We ran r²SCAN+rVV10 on BaSbTe3F (space group P4/nmm) and found that its net magnetization is 0.00 Bohr magnetons per atom.

We ran DFT (r2SCAN) on PdAsH (space group P4_2/mmc) and found that its net magnetization is 0.00 Bohr magnetons per atom.

When Pd4GaSi3 (space group R3) is calculated with r²SCAN+rVV10, the net magnetization is 0.00 Bohr magnetons per atom.

We ran DFT (r2SCAN) on Sr(OH)2·H2O (space group Pmc2_1) and found that its net magnetization is 0.00 Bohr magnetons per atom.

When LiGe2As3 (space group Cmc2_1) is calculated with DFT (r2SCAN), the net magnetization is 0.00 Bohr magnetons per atom.

When HgAs2O6 (space group P-31m) is calculated with HSE06+D3, the net magnetization is 0.00 Bohr magnetons per atom.

When CsKNa (space group P4/nmm) is calculated with r²SCAN+rVV10, the net magnetization is 0.00 Bohr magnetons per atom.

We ran r²SCAN+rVV10 on TlCuSe2 (space group P-4m2) and found that its net magnetization is 0.00 Bohr magnetons per atom.

We ran r²SCAN+rVV10 on AgInTeS (space group I2_12_12_1) and found that its net magnetization is 0.00 Bohr magnetons per atom.

We ran DFT (PBEsol) on LiGaH4 (space group Cmcm) and found that its net magnetization is 0.00 Bohr magnetons per atom.

We ran r²SCAN+rVV10 on CsCuMgTe2 (space group Cccm) and found that its net magnetization is 0.00 Bohr magnetons per atom.

When La3SbO7 (space group Cmcm) is calculated with DFT (r2SCAN), the net magnetization is 0.00 Bohr magnetons per atom.

When KGaCr2O8 (space group C2/m) is calculated with r²SCAN+rVV10, the net magnetization is 0.00 Bohr magnetons per atom.

When CeReN3 (space group Pm-3m) is calculated with DFT (r2SCAN) (remark: the magnetic order is undecided), the net magnetization is 0.00 Bohr magnetons per atom.

When TlBa2PbO6 (space group Fm-3m) is calculated with DFT (PBEsol), the net magnetization is 0.00 Bohr magnetons per atom.

When Sr2ScVO6 (space group C2/m) is calculated with DFT (PBEsol), the net magnetization is 0.00 Bohr magnetons per atom.

We ran DFT (r2SCAN) on Hg2Mo2O7 (space group P-1) and found that its net magnetization is 0.00 Bohr magnetons per atom.

When NiAuSn2 (space group P6_3/mmc) is calculated with DFT (r2SCAN), the net magnetization is 0.00 Bohr magnetons per atom.

When Pd7Ga3 (space group C2/m) is calculated with DFT (r2SCAN), the net magnetization is 0.00 Bohr magnetons per atom.

When CrO3 (space group Ama2) is calculated with r²SCAN+rVV10, the net magnetization is 0.00 Bohr magnetons per atom.

When PbSnCl4 (space group P2_1/m) is calculated with r²SCAN+rVV10, the net magnetization is 0.00 Bohr magnetons per atom.

We ran DFT (r2SCAN) on RbLi2AcF6 (space group P4/mmm) and found that its net magnetization is 0.00 Bohr magnetons per atom.

We ran DFT (r2SCAN) on YRh5 (space group P6/mmm) (remark: the magnetic order is undecided) and found that its net magnetization is 0.00 Bohr magnetons per atom.

When Li3Fe2O5 (space group C2/m) is calculated with DFT (r2SCAN), the net magnetization is 0.00 Bohr magnetons per atom.

When TiMoSn (space group Cmcm) is calculated with DFT (r2SCAN), the net magnetization is 0.03 Bohr magnetons per atom.

When NdYSbTe3 (space group P4/nmm) is calculated with r²SCAN+rVV10 (remark: 4f moments left out), the net magnetization is 0.00 Bohr magnetons per atom.

When RbPbI3 (space group Pnma) is calculated with r²SCAN+rVV10, the net magnetization is 0.00 Bohr magnetons per atom.

We ran r²SCAN+rVV10 on Li2ZrN2 (space group P-3m1) and found that its net magnetization is 0.00 Bohr magnetons per atom.

When Bi2ThO3S2 (space group P4/nmm) is calculated with r²SCAN+rVV10, the net magnetization is 0.00 Bohr magnetons per atom.

We ran hybrid DFT (HSE06) on CuAlSi2As4 (space group I-4) and found that its net magnetization is 0.00 Bohr magnetons per atom.

When Ba2Ru2B2H (space group P-4m2) is calculated with DFT (PBEsol), the net magnetization is 0.00 Bohr magnetons per atom.

When YNb4TcRu4 (space group R-3m) is calculated with DFT (r2SCAN), the net magnetization is 0.00 Bohr magnetons per atom.